PET-OMat-S (machine-learned potential) gives Y4Ir3Pd [#123] a bulk modulus B0 of 114 GPa.